formula & case & functional & remark & A_iso(¹⁷O) [MHz] & ¹⁷O hyperfine coupling A_xx (smallest-magnitude principal value) [MHz] & principal ¹⁷O HFCC (middle in magnitude) [MHz] & ¹⁷O hyperfine principal value (largest in magnitude) [MHz] \\
\hline
amorphous InGaZnO_x (In/Ga/Zn molar ratio 2/3/1) & O atom (neighbours Ga at 1.84 Å (which has 5 O), Zn at 2.00 Å (5 O), In at 2.20 Å (5 O), In at 2.20 Å (6 O); 2.96 Å from the defect) at an O vacancy (charge +1; the missing O was bonded to 2 In and 2 Ga; nearest metals In at 2.0 Å, In at 2.4 Å, Ga at 2.4 Å, Ga at 2.7 Å and Zn at 3.1 Å) & LAK on r2SCAN geometries & not checked against measurements; a learned potential made the glass; it may ionize in a larger cell; this form is never the stable one in HSE06 & -54.0 & -46.8 & -46.9 & -68.3 \\
non-crystalline Ga-Zn oxide of metal composition Ga:Zn = 2:1 & O atom (neighbours Ga at 1.84 Å (which has 4 O), Ga at 1.89 Å (3 O), Ga at 2.06 Å (5 O); 2.91 Å from the defect) at an O vacancy (charge +1; the missing O was bonded to 2 Ga and 1 Zn; nearest metals Zn at 1.6 Å, Ga at 1.7 Å, Ga at 2.7 Å, Ga at 3.2 Å and Ga at 3.5 Å) & r2SCAN & not checked against measurements; a learned potential made the glass; this form is never the stable one in HSE06 & -28.9 & -10.8 & -11.4 & -64.6 \\
amorphous InGaZnO_x (In/Ga/Zn molar ratio 1/3/6) & O atom (neighbours Zn at 1.90 Å (which has 4 O), Zn at 2.00 Å (3 O), Zn at 2.02 Å (5 O), In at 2.09 Å (6 O); 3.14 Å from the defect) at an O vacancy (charge +1; the missing O was bonded to 4 Zn; nearest metals Zn at 1.8 Å, Zn at 2.1 Å, Zn at 2.7 Å, Zn at 2.8 Å and Ga at 3.5 Å) & r2SCAN & not checked against measurements; a learned potential made the glass; this form is never the stable one in HSE06 & -44.5 & -36.3 & -36.4 & -60.8 \\
amorphous InGaZnO_x (In/Ga/Zn molar ratio 5/1/6) & O atom (neighbours Ga at 1.82 Å (which has 3 O), Zn at 1.94 Å (4 O), Zn at 1.96 Å (4 O); 3.13 Å from the defect) at an O vacancy holding one H (charge 0; as H on metal; the missing O was bonded to 3 In and 1 Ga; nearest metals In at 2.2 Å, Ga at 2.5 Å, In at 2.7 Å, In at 2.9 Å and Zn at 3.4 Å) & r2SCAN & not checked against measurements; a learned potential made the glass; it may ionize in a larger cell; this form is never the stable one in HSE06 & -64.7 & -51.4 & -52.2 & -90.6 \\